First-principles data

When the etch step (*Ge)2SiF2 → the surface without it + SiF2(g) (SiF2 leaving; once the site has reacted with 1 F2; Ge in place of two of the site's Si neighbours) on silicon (100)-(2×1) with a single fluorine on each dimer atom (surface area of 1.18 nm² per cell) is calculated with HSE06-D3(BJ)//r²SCAN+rVV10 (remark: r2SCAN+rVV10 missed its lab check on barriers; a higher saddle may lie on the way; the saddle covers only part of the step), the activation energy is 2.67 eV, the reverse activation energy from the adsorbed products is 0.27 eV and the highest overall barrier between any state and a later state, with the desorption step counted is 2.96 eV. When the reaction Ru(EtCp)* + H2 → RuH(EtCp)* + H* (with that H on an atom that held the fragment) on methylated amorphous SiO2 (a model of SiOCH), with 2.8 Si-CH3 and 1.4 OH per nm², carrying the product of O-H* + Ru(EtCp)2 → O-Ru(EtCp)* + EtCpH (A = 1.45 nm² per cell) is calculated with r²SCAN+rVV10 (remark: not checked against measurements; one patch of a glass that a learned potential made; the precursor's own reaction is doubtful; the slab may have a lower form), the E_a from the adsorbed state is 0.99 eV, the transition-state energy relative to the separated reactants is 0.46 eV and the reaction energy with the products still adsorbed, referenced to the separated reactants is 0.38 eV.